Simulation summary

Formula	Space group	Theory	Eg (r2SCAN starting point of G0W0) [eV]
Sr2OTe	P4/nmm	derived from DFT (r2SCAN)	2.40